First-principles data

When SiN:H glass (83 at.% Si, 10 at.% N and 7 at.% H, mass density 2.191 g cm⁻³) is calculated with r²SCAN+rVV10 (remark: a learned potential made the glass), the harmonic lattice specific heat CV at 100 K is 0.296 J/(g K), the harmonic lattice specific heat CV at 150 K is 0.471 J/(g K), the harmonic lattice specific heat CV at 200 K is 0.600 J/(g K), the harmonic lattice specific heat CV at 250 K is 0.692 J/(g K), the harmonic lattice specific heat CV at room temperature is 0.757 J/(g K) and the harmonic lattice specific heat CV at 400 K is 0.839 J/(g K).
When amorphous Ge24Sb8S50Te18 is calculated with r²SCAN+rVV10 (remark: a learned potential made the glass), the harmonic lattice specific heat CV at 500 K is 0.364 J/(g K) and the harmonic lattice specific heat CV at 600 K is 0.368 J/(g K).
When Zr–Y–O glass (29.9 at.% Zr, 4.1 at.% Y and 66 at.% O) is calculated with r²SCAN+rVV10 (remark: a learned potential made the glass), the harmonic lattice specific heat CV at 100 K is 0.175 J/(g K), the harmonic lattice specific heat CV at 150 K is 0.279 J/(g K), the harmonic lattice specific heat CV at 200 K is 0.359 J/(g K), the harmonic lattice specific heat CV at 250 K is 0.417 J/(g K), the harmonic lattice specific heat CV at room temperature is 0.459 J/(g K) and the harmonic lattice specific heat CV at 400 K is 0.511 J/(g K).
We ran r²SCAN+rVV10 on Si–Zr–O–N glass (36.3 at.% Si, 4.5 at.% Zr, 14.2 at.% O and 45 at.% N) (remark: a learned potential made the glass) and found that its harmonic lattice specific heat CV at 100 K is 0.170 J/(g K), its harmonic lattice specific heat CV at 150 K is 0.305 J/(g K), its harmonic lattice specific heat CV at 200 K is 0.429 J/(g K), its harmonic lattice specific heat CV at 250 K is 0.537 J/(g K), its harmonic lattice specific heat CV at room temperature is 0.628 J/(g K) and its harmonic lattice specific heat CV at 400 K is 0.764 J/(g K).
When amorphous Si68Y20Al12 oxynitride with 60% N is calculated with r²SCAN+rVV10 (remark: a learned potential made the glass), the harmonic lattice specific heat CV at 100 K is 0.190 J/(g K), the harmonic lattice specific heat CV at 150 K is 0.318 J/(g K), the harmonic lattice specific heat CV at 200 K is 0.430 J/(g K), the harmonic lattice specific heat CV at 250 K is 0.525 J/(g K), the harmonic lattice specific heat CV at room temperature is 0.604 J/(g K) and the harmonic lattice specific heat CV at 400 K is 0.719 J/(g K).
We ran r²SCAN+rVV10 on Zr–Hf–Ti–La–O glass (13.2 at.% Zr, 11.8 at.% Hf, 5.8 at.% Ti, 3 at.% La and 66.2 at.% O) (remark: a learned potential made the glass) and found that its harmonic lattice specific heat CV at 100 K is 0.150 J/(g K), its harmonic lattice specific heat CV at 150 K is 0.230 J/(g K), its harmonic lattice specific heat CV at 200 K is 0.293 J/(g K), its harmonic lattice specific heat CV at 250 K is 0.339 J/(g K), its harmonic lattice specific heat CV at room temperature is 0.373 J/(g K) and its harmonic lattice specific heat CV at 400 K is 0.415 J/(g K).
When C:H glass (92 at.% C and 8 at.% H, mass density 3.156 g cm⁻³) is calculated with r²SCAN+rVV10 (remark: a learned potential made the glass; the glass is under strong stress), the harmonic lattice specific heat CV at 100 K is 0.0445 J/(g K), the harmonic lattice specific heat CV at 150 K is 0.140 J/(g K), the harmonic lattice specific heat CV at 200 K is 0.280 J/(g K), the harmonic lattice specific heat CV at 250 K is 0.448 J/(g K), the harmonic lattice specific heat CV at room temperature is 0.624 J/(g K) and the harmonic lattice specific heat CV at 400 K is 0.955 J/(g K).
When amorphous Ta67Bi21Al6W6 oxide is calculated with r²SCAN+rVV10 (remark: a learned potential made the glass), the harmonic lattice specific heat CV at 500 K is 0.336 J/(g K) and the harmonic lattice specific heat CV at 600 K is 0.348 J/(g K).
When Al–Si–O–N glass (29.1 at.% Al, 10.2 at.% Si, 54 at.% O and 6.7 at.% N) is calculated with r²SCAN+rVV10 (remark: a learned potential made the glass), the harmonic lattice specific heat CV at 100 K is 0.223 J/(g K), the harmonic lattice specific heat CV at 150 K is 0.391 J/(g K), the harmonic lattice specific heat CV at 200 K is 0.540 J/(g K), the harmonic lattice specific heat CV at 250 K is 0.664 J/(g K), the harmonic lattice specific heat CV at room temperature is 0.765 J/(g K) and the harmonic lattice specific heat CV at 400 K is 0.910 J/(g K).
We ran r²SCAN+rVV10 on GeTeSe glass (atomic ratio Ge:Te:Se = 22:39:39) (remark: a learned potential made the glass) and found that its harmonic lattice specific heat CV at 100 K is 0.191 J/(g K), its harmonic lattice specific heat CV at 150 K is 0.221 J/(g K), its harmonic lattice specific heat CV at 200 K is 0.235 J/(g K), its harmonic lattice specific heat CV at 250 K is 0.243 J/(g K), its harmonic lattice specific heat CV at room temperature is 0.247 J/(g K) and its harmonic lattice specific heat CV at 400 K is 0.252 J/(g K).
We ran r2SCAN on CoTa glass (atomic ratio Co:Ta = 89:11) (remark: a learned potential made the glass; some cells are partly ordered) and found that its harmonic lattice specific heat CV at 100 K is 0.198 J/(g K), its harmonic lattice specific heat CV at 150 K is 0.261 J/(g K), its harmonic lattice specific heat CV at 200 K is 0.292 J/(g K), its harmonic lattice specific heat CV at 250 K is 0.309 J/(g K), its harmonic lattice specific heat CV at room temperature is 0.320 J/(g K) and its harmonic lattice specific heat CV at 400 K is 0.330 J/(g K).
When Hf–Al–O–N glass (28.5 at.% Hf, 10 at.% Al, 40.6 at.% O and 20.9 at.% N) is calculated with r²SCAN+rVV10 (remark: a learned potential made the glass), the harmonic lattice specific heat CV at 500 K is 0.347 J/(g K) and the harmonic lattice specific heat CV at 600 K is 0.361 J/(g K).
We ran r²SCAN+rVV10 on GeSiTe glass (atomic ratio Ge:Si:Te = 26:23:51) (remark: a learned potential made the glass) and found that its harmonic lattice specific heat CV at 500 K is 0.269 J/(g K) and its harmonic lattice specific heat CV at 600 K is 0.271 J/(g K).
We ran r²SCAN+rVV10 on Al–Lu–Si–O glass (21.9 at.% Al, 12.9 at.% Lu, 4.3 at.% Si and 60.9 at.% O) (remark: a learned potential made the glass) and found that its harmonic lattice specific heat CV at 500 K is 0.539 J/(g K) and its harmonic lattice specific heat CV at 600 K is 0.564 J/(g K).
We ran r²SCAN+rVV10 on In–Sn–Ga–Al–O glass (19 at.% In, 10.2 at.% Sn, 5.3 at.% Ga, 3.4 at.% Al and 62 at.% O) (remark: a learned potential made the glass) and found that its harmonic lattice specific heat CV at 500 K is 0.460 J/(g K) and its harmonic lattice specific heat CV at 600 K is 0.475 J/(g K).
We ran r²SCAN+rVV10 on Al–Zn–P–B–O glass (12.3 at.% Al, 9.6 at.% Zn, 8.8 at.% P, 7.7 at.% B and 61.6 at.% O) (remark: a learned potential made the glass) and found that its harmonic lattice specific heat CV at 100 K is 0.266 J/(g K), its harmonic lattice specific heat CV at 150 K is 0.399 J/(g K), its harmonic lattice specific heat CV at 200 K is 0.510 J/(g K), its harmonic lattice specific heat CV at 250 K is 0.602 J/(g K), its harmonic lattice specific heat CV at room temperature is 0.677 J/(g K) and its harmonic lattice specific heat CV at 400 K is 0.790 J/(g K).
We ran r²SCAN+rVV10 on amorphous Si70B15La15 oxide (remark: a learned potential made the glass) and found that its harmonic lattice specific heat CV at 500 K is 0.783 J/(g K) and its harmonic lattice specific heat CV at 600 K is 0.833 J/(g K).
We ran r²SCAN+rVV10 on La–Sc–Ti–Zr–O glass (13 at.% La, 9.6 at.% Sc, 8.5 at.% Ti, 5.9 at.% Zr and 62.9 at.% O) (remark: a learned potential made the glass) and found that its harmonic lattice specific heat CV at 100 K is 0.192 J/(g K), its harmonic lattice specific heat CV at 150 K is 0.294 J/(g K), its harmonic lattice specific heat CV at 200 K is 0.370 J/(g K), its harmonic lattice specific heat CV at 250 K is 0.425 J/(g K), its harmonic lattice specific heat CV at room temperature is 0.464 J/(g K) and its harmonic lattice specific heat CV at 400 K is 0.512 J/(g K).
When GeSbSeS glass (atomic ratio Ge:Sb:Se:S = 22:20:19:39) is calculated with r²SCAN+rVV10 (remark: a learned potential made the glass), the harmonic lattice specific heat CV at 100 K is 0.229 J/(g K), the harmonic lattice specific heat CV at 150 K is 0.283 J/(g K), the harmonic lattice specific heat CV at 200 K is 0.313 J/(g K), the harmonic lattice specific heat CV at 250 K is 0.330 J/(g K), the harmonic lattice specific heat CV at room temperature is 0.340 J/(g K) and the harmonic lattice specific heat CV at 400 K is 0.352 J/(g K).
We ran r²SCAN+rVV10 on Ta–La–Al–O glass (19.4 at.% Ta, 7.7 at.% La, 5.2 at.% Al and 67.7 at.% O) (remark: a learned potential made the glass) and found that its harmonic lattice specific heat CV at 100 K is 0.138 J/(g K), its harmonic lattice specific heat CV at 150 K is 0.202 J/(g K), its harmonic lattice specific heat CV at 200 K is 0.252 J/(g K), its harmonic lattice specific heat CV at 250 K is 0.290 J/(g K), its harmonic lattice specific heat CV at room temperature is 0.319 J/(g K) and its harmonic lattice specific heat CV at 400 K is 0.357 J/(g K).
When amorphous Si60N40 at 2.467 g/cm³ is calculated with r²SCAN+rVV10 (remark: a learned potential made the glass), the harmonic lattice specific heat CV at 100 K is 0.216 J/(g K), the harmonic lattice specific heat CV at 150 K is 0.381 J/(g K), the harmonic lattice specific heat CV at 200 K is 0.520 J/(g K), the harmonic lattice specific heat CV at 250 K is 0.633 J/(g K), the harmonic lattice specific heat CV at room temperature is 0.722 J/(g K) and the harmonic lattice specific heat CV at 400 K is 0.846 J/(g K).
We ran r²SCAN+rVV10 on BCN:H glass (60 at.% B, 17 at.% C, 15 at.% N and 8 at.% H, mass density 2.468 g cm⁻³) (remark: a learned potential made the glass) and found that its harmonic lattice specific heat CV at 100 K is 0.140 J/(g K), its harmonic lattice specific heat CV at 150 K is 0.334 J/(g K), its harmonic lattice specific heat CV at 200 K is 0.557 J/(g K), its harmonic lattice specific heat CV at 250 K is 0.778 J/(g K), its harmonic lattice specific heat CV at room temperature is 0.981 J/(g K) and its harmonic lattice specific heat CV at 400 K is 1.31 J/(g K).
We ran r²SCAN+rVV10 on GeSbSe glass (atomic ratio Ge:Sb:Se = 6:24:70) (remark: a learned potential made the glass) and found that its harmonic lattice specific heat CV at 500 K is 0.276 J/(g K) and its harmonic lattice specific heat CV at 600 K is 0.278 J/(g K).
We ran r²SCAN+rVV10 on Al–Si–O–N glass (22.8 at.% Al, 15.2 at.% Si, 57.1 at.% O and 5 at.% N) (remark: a learned potential made the glass) and found that its harmonic lattice specific heat CV at 500 K is 0.995 J/(g K) and its harmonic lattice specific heat CV at 600 K is 1.05 J/(g K).
When amorphous Ge28As10Si10Se52 is calculated with r²SCAN+rVV10 (remark: a learned potential made the glass), the harmonic lattice specific heat CV at 500 K is 0.339 J/(g K) and the harmonic lattice specific heat CV at 600 K is 0.341 J/(g K).
When Hf–La–Al–O glass (21.1 at.% Hf, 8.6 at.% La, 6.1 at.% Al and 64.2 at.% O) is calculated with r²SCAN+rVV10 (remark: a learned potential made the glass), the harmonic lattice specific heat CV at 100 K is 0.134 J/(g K), the harmonic lattice specific heat CV at 150 K is 0.197 J/(g K), the harmonic lattice specific heat CV at 200 K is 0.246 J/(g K), the harmonic lattice specific heat CV at 250 K is 0.282 J/(g K), the harmonic lattice specific heat CV at room temperature is 0.309 J/(g K) and the harmonic lattice specific heat CV at 400 K is 0.344 J/(g K).
We ran r²SCAN+rVV10 on amorphous Sb20Si16Se64 (remark: a learned potential made the glass) and found that its harmonic lattice specific heat CV at 500 K is 0.305 J/(g K) and its harmonic lattice specific heat CV at 600 K is 0.308 J/(g K).
When CoBPC glass (atomic ratio Co:B:P:C = 82:6:5:7) is calculated with r2SCAN (remark: a learned potential made the glass), the harmonic lattice specific heat CV at 500 K is 0.463 J/(g K) and the harmonic lattice specific heat CV at 600 K is 0.470 J/(g K).
When AsSbSe glass (atomic ratio As:Sb:Se = 14:25:61) is calculated with r²SCAN+rVV10 (remark: a learned potential made the glass), the harmonic lattice specific heat CV at 500 K is 0.276 J/(g K) and the harmonic lattice specific heat CV at 600 K is 0.277 J/(g K).
We ran r²SCAN+rVV10 on GeSiTe glass (atomic ratio Ge:Si:Te = 26:7:67) (remark: a learned potential made the glass) and found that its harmonic lattice specific heat CV at 500 K is 0.231 J/(g K) and its harmonic lattice specific heat CV at 600 K is 0.232 J/(g K).
When Si–Ca–O glass (20.3 at.% Si, 19.5 at.% Ca and 60.2 at.% O) is calculated with r²SCAN+rVV10 (remark: a learned potential made the glass), the harmonic lattice specific heat CV at 100 K is 0.294 J/(g K), the harmonic lattice specific heat CV at 150 K is 0.449 J/(g K), the harmonic lattice specific heat CV at 200 K is 0.567 J/(g K), the harmonic lattice specific heat CV at 250 K is 0.659 J/(g K), the harmonic lattice specific heat CV at room temperature is 0.731 J/(g K) and the harmonic lattice specific heat CV at 400 K is 0.836 J/(g K).
When Al–P–O glass (29.6 at.% Al, 7.4 at.% P and 63 at.% O) is calculated with r²SCAN+rVV10 (remark: a learned potential made the glass), the harmonic lattice specific heat CV at 500 K is 0.993 J/(g K) and the harmonic lattice specific heat CV at 600 K is 1.05 J/(g K).